DFT results

compound  case  theory  remark  result
gas-phase proton-transfer reaction Ga(CH₃)I₂ + HI → GaI₃ + CH₄  -  transition-state theory with Eckart tunneling on ωB97M-V//ωB97X-D3(BJ)  this method missed its lab check on rates  log10 of the rate constant in cm³ molecule⁻¹ s⁻¹ (100 °C, high-pressure limit) -22.2; log10 of the rate constant in cm³ molecule⁻¹ s⁻¹ (200 °C, high-pressure limit) -20.5; log10 of the rate constant in cm³ molecule⁻¹ s⁻¹ (300 °C, high-pressure limit) -19.4; log10 of the rate constant in cm³ molecule⁻¹ s⁻¹ (400 °C, high-pressure limit) -18.5
gas-phase proton-transfer reaction SiH₃N(CH₃)₂ + PH₃ → CH₃N(CH₃)SiH₂PH₂ + H₂  -  transition-state theory with Eckart tunneling on PW6B95-D3(BJ)//ωB97X-D3(BJ)  the same calculation in ωB97M-V missed its lab check on rates  log10 of the rate constant in cm³ molecule⁻¹ s⁻¹ (100 °C, high-pressure limit) -42.5; log10 of the rate constant in cm³ molecule⁻¹ s⁻¹ (200 °C, high-pressure limit) -36.6; log10 of the rate constant in cm³ molecule⁻¹ s⁻¹ (300 °C, high-pressure limit) -32.7; log10 of the rate constant in cm³ molecule⁻¹ s⁻¹ (400 °C, high-pressure limit) -30.0
protonolysis reaction RhF₆ + HN(CH₃)₂ → Rh(N(CH₃)₂)F₅ + HF in the gas phase  -  transition-state theory with Eckart tunneling on PW6B95-D3(BJ)//ωB97X-D3(BJ)  the same calculation in ωB97M-V missed its lab check on rates; in ωB97M-V at 300 °C it's limited by collisions, so only an upper bound; needs a change of spin, so may be far slower; overstated, as the saddle lies below the reactants  log10 of the rate constant in cm³ molecule⁻¹ s⁻¹ (100 °C, quartet path, high-pressure limit) -9.4; log10 of the rate constant in cm³ molecule⁻¹ s⁻¹ (200 °C, quartet path, high-pressure limit) -9.4; log10 of the rate constant in cm³ molecule⁻¹ s⁻¹ (300 °C, quartet path, high-pressure limit) -9.3; log10 of the rate constant in cm³ molecule⁻¹ s⁻¹ (400 °C, quartet path, high-pressure limit) -9.3
the gas-phase protolysis HfF3I + HI → HfF2I2 + HF  -  transition-state theory with Eckart tunneling on r2SCAN-D4//ωB97X-D3(BJ)  the same calculation in ωB97M-V missed its lab check on rates  log10 of the rate constant in cm³ molecule⁻¹ s⁻¹ (100 °C, high-pressure limit) -16.7; log10 of the rate constant in cm³ molecule⁻¹ s⁻¹ (200 °C, high-pressure limit) -15.9; log10 of the rate constant in cm³ molecule⁻¹ s⁻¹ (300 °C, high-pressure limit) -15.4; log10 of the rate constant in cm³ molecule⁻¹ s⁻¹ (400 °C, high-pressure limit) -15.1
gas-phase ligand exchange Ir(acac)(CO)₂ + AlH(CH₃)₂ → IrH(CO)₂ + Al(acac)(CH₃)₂  acac: acetylacetonate  transition-state theory with Eckart tunneling on PW6B95-D3(BJ)//ωB97X-D3(BJ)  not checked against measurements; a lower saddle may exist; overstated, as the saddle lies below the reactants  log10 of the rate constant in cm³ molecule⁻¹ s⁻¹ (100 °C, high-pressure limit) -9.6; log10 of the rate constant in cm³ molecule⁻¹ s⁻¹ (200 °C, high-pressure limit) -10.2; log10 of the rate constant in cm³ molecule⁻¹ s⁻¹ (300 °C, high-pressure limit) -11.0; log10 of the rate constant in cm³ molecule⁻¹ s⁻¹ (400 °C, high-pressure limit) -11.6
gas-phase ligand exchange Ta((CH3)3CN)(N(CH3)2)3 + SiH2Cl2 → TaH((CH3)3CN)(N(CH3)2)2 + SiHCl2N(CH3)2  -  transition-state theory with Eckart tunneling on r2SCAN-D4//ωB97X-D3(BJ)  not checked against measurements  log10 of the rate constant in cm³ molecule⁻¹ s⁻¹ (100 °C, high-pressure limit) -20.1; log10 of the rate constant in cm³ molecule⁻¹ s⁻¹ (200 °C, high-pressure limit) -19.2; log10 of the rate constant in cm³ molecule⁻¹ s⁻¹ (300 °C, high-pressure limit) -18.6; log10 of the rate constant in cm³ molecule⁻¹ s⁻¹ (400 °C, high-pressure limit) -18.2
the gas-phase protolysis Pt(CH3)2(CO)2 + HI → Pt(CH3)I(CO)2 + CH4  -  transition-state theory with Eckart tunneling on PW6B95-D3(BJ)//ωB97X-D3(BJ)  the same calculation in ωB97M-V missed its lab check on rates  log10 of the rate constant in cm³ molecule⁻¹ s⁻¹ (100 °C, high-pressure limit) -21.8; log10 of the rate constant in cm³ molecule⁻¹ s⁻¹ (200 °C, high-pressure limit) -20.1; log10 of the rate constant in cm³ molecule⁻¹ s⁻¹ (300 °C, high-pressure limit) -18.9; log10 of the rate constant in cm³ molecule⁻¹ s⁻¹ (400 °C, high-pressure limit) -18.1
gas-phase proton-transfer reaction RuH₂(PF₃)₄ + HCl → RuHCl(PF₃)₄ + H₂  -  transition-state theory with Eckart tunneling on r2SCAN-D4//ωB97X-D3(BJ) (ωB97X-V for some structures)  the same calculation in ωB97M-V missed its lab check on rates  log10 of the rate constant in cm³ molecule⁻¹ s⁻¹ (100 °C, high-pressure limit) -34.8; log10 of the rate constant in cm³ molecule⁻¹ s⁻¹ (200 °C, high-pressure limit) -30.1; log10 of the rate constant in cm³ molecule⁻¹ s⁻¹ (300 °C, high-pressure limit) -27.0; log10 of the rate constant in cm³ molecule⁻¹ s⁻¹ (400 °C, high-pressure limit) -24.8